Calculated properties

ωB97M-V/C-PCM//B3LYP-D4 run on F⁻-assisted Si–Ge bond oxidation by H2O2 in water for the Si(GeH3)2(OH)-GeH3 cluster model of SiGe, 3 further explicit waters, etchant at 1 mol/L, its parts already together, an alternative to the lowest path found, multistep oxidation (remark: this method missed its lab check; rough, as a constrained structure stands in for a saddle; ωB97M-V's barriers for Ge and SiGe are far above those from measured etch rates) finished: Gibbs energy barrier at 25 °C (largest rise from the reactants or any minimum reached first) = 80.4 kJ/mol
LC-ωPBE-D3(BJ)/SMD//B3LYP-D4 run on aqueous cleavage of the Si-O bond of SiF-O at a bridgehead of the cage Si(OSiH2O)3SiH (a cluster model of SiO2) by HF2⁻, 3 further explicit waters, etchant at 1 mol/L, an alternative to the lowest path found, associative path (remark: this method missed its lab check) finished: Gibbs energy barrier at 25 °C (largest rise from the reactants or any minimum reached first) = 51.7 kJ/mol
ωB97M-V/SMD//B3LYP-D4 run on Ge–O bond cleavage in Ge(OH)3-OSiH3 (a cluster model of SiGe oxide) by aqueous HF2⁻, 2 further explicit waters, etchant at 1 mol/L, associative path (remark: this method missed its lab check) finished: Gibbs energy barrier at 25 °C (largest rise from the reactants or any minimum reached first) = 35.0 kJ/mol, log10 of the Eyring rate per bond in s⁻¹ (25 °C, 1 mol/L of etchant) = 6.7, log10 of the second-order Eyring rate constant per bond in L mol⁻¹ s⁻¹ (25 °C, dilute limit) = 6.7
ωB97M-V/SMD//B3LYP-D4 run on aqueous oxidation of the Si-B bond of SiF3-BH3⁻ (a cluster model of boron-doped silicon) by peracetic acid, 3 further explicit waters, etchant at 1 mol/L, an alternative to the lowest path found, one-step oxidation (remark: this method missed its lab check) finished: Gibbs energy barrier at 25 °C (largest rise from the reactants or any minimum reached first) = 118.2 kJ/mol
ωB97M-V/SMD//B3LYP-D4 run on HF-induced Si–O scission of Si(OH)3-OSi(NH2)3 (SiON cluster model) in water, 3 further explicit waters, etchant at 1 mol/L, associative path (remark: this method missed its lab check) finished: Gibbs energy barrier at 25 °C (largest rise from the reactants or any minimum reached first) = 42.1 kJ/mol, log10 of the Eyring rate per bond in s⁻¹ (25 °C, 1 mol/L of etchant) = 5.4, log10 of the second-order Eyring rate constant per bond in L mol⁻¹ s⁻¹ (25 °C, dilute limit) = 8.1
ωB97M-V/SMD//B3LYP-D4 run on NH3-mediated hydrolytic cleavage of the Si–H bond of Si(OH)3-H in water, 3 further explicit waters, etchant at 1 mol/L, associative path (remark: this method missed its lab check) finished: Gibbs energy barrier at 25 °C (largest rise from the reactants or any minimum reached first) = 76.8 kJ/mol, log10 of the Eyring rate per bond in s⁻¹ (25 °C, 1 mol/L of etchant) = -0.7, log10 of the second-order Eyring rate constant per bond in L mol⁻¹ s⁻¹ (25 °C, dilute limit) = -0.7
PBE0-D3(BJ)/SMD//B3LYP-D4 run on reaction in which HF, acting with H3PO4, splits the Si–O bond of Si(OSiH3)(CH3)2–OSiH3 (a cluster model of a low-dielectric-constant organosilicate) in water, 3 further explicit waters, etchant at 1 mol/L, its parts already together, an alternative to the lowest path found, direct path with no adduct (remark: this method missed its lab check) finished: Gibbs energy barrier at 25 °C (largest rise from the reactants or any minimum reached first) = 91.1 kJ/mol
ωB97M-V/SMD//B3LYP-D4 run on aqueous cleavage of the Si-Sb bond of Si(OH)3-SbH2 (a cluster model of antimony-doped silicon) by HF, 3 further explicit waters, etchant at 1 mol/L, associative path (remark: this method missed its lab check) finished: Gibbs energy barrier at 25 °C (largest rise from the reactants or any minimum reached first) = 54.2 kJ/mol, log10 of the Eyring rate per bond in s⁻¹ (25 °C, 1 mol/L of etchant) = 3.3, log10 of the second-order Eyring rate constant per bond in L mol⁻¹ s⁻¹ (25 °C, dilute limit) = 3.3
LC-ωPBE-D3(BJ)/SMD//B3LYP-D4 run on the aqueous cleavage of the Sn-O bond of Sn(OH)F2-OSn(OH)3 (a cluster model of SnO2) by OH⁻, 3 further explicit waters, etchant at 1 mol/L, hydrolysis (remark: this method missed its lab check; the metal has fewer neighbors than in many solids, so may react far more easily than its film; the metal may hold too few waters; ωB97M-V's barriers on metals are below measured ones; forms with a further bridge, which can be much lower, were left out) finished: Gibbs energy barrier at 25 °C (largest rise from the reactants or any minimum reached first) = 56.0 kJ/mol, log10 of the Eyring rate per bond in s⁻¹ (25 °C, 1 mol/L of etchant) = 3.0
ωB97M-V/SMD//B3LYP-D4 run on aqueous Si–O hydrolysis (cluster: SiF3-OSi(OSiH3)3, model for: SiO2, reagent: H2O, assisting species: H3PO4), 3 further explicit waters, etchant at 1 mol/L, associative path (remark: this method missed its lab check) finished: Gibbs energy barrier at 25 °C (largest rise from the reactants or any minimum reached first) = 31.2 kJ/mol, log10 of the Eyring rate per bond in s⁻¹ (25 °C, 1 mol/L of etchant) = 7.3, log10 of the second-order Eyring rate constant per bond in L mol⁻¹ s⁻¹ (25 °C, dilute limit) = 7.3
PBE0-D3(BJ)/SMD//B3LYP-D4 run on oxidation of the Si-Si bond of cluster-model silicon, SiH3-SiH3, by the HO2⁻ ion in water, 2 further explicit waters, etchant at 1 mol/L, multistep oxidation (remark: this method missed its lab check) finished: Gibbs energy barrier at 25 °C (largest rise from the reactants or any minimum reached first) = 50.1 kJ/mol, log10 of the Eyring rate per bond in s⁻¹ (25 °C, 1 mol/L of etchant) = 4.0
ωB97M-V/C-PCM//B3LYP-D4 run on NH3-assisted Si(NH2)2(OH)-N(SiH3)2 + H2O reaction (aqueous Si–N cleavage, silicon nitride cluster model), 3 further explicit waters, etchant at 1 mol/L, associative path (remark: this method missed its lab check; probably overstates the barrier, as another protonated group would leave first; ωB97M-V's Si-N barriers are far below those from measured etch rates) finished: Gibbs energy barrier at 25 °C (largest rise from the reactants or any minimum reached first, even off the path) = 78.1 kJ/mol, log10 of the Eyring rate per bond in s⁻¹ (25 °C, 1 mol/L of etchant) = -0.9